Simulation summary

r²SCAN+rVV10 run on amorphous SiO2 surface carrying 4.1 × 10¹⁴ OH/cm², gain peak (mostly the Si-O stretch of O bonded to Hf and Si; the lower in wavenumber of 2 such) in the infrared difference spectrum (after less before, reacting groups only, field normal to the surface, 20 cm-1 line width) of the step (O)2HfCl2* + H2O → (O)2HfCl(OH)* + HCl (earlier: HfCl4 binds at O-H and loses Cl as HCl, then the grafted group loses Cl as HCl to another O-H), slab model with a cell area of 1.5 nm² (remark: such values missed their lab check in r2SCAN+rVV10; one small patch, and a learned potential made the glass; the product may have lower forms) finished: harmonic vibrational frequency = 1028 1/cm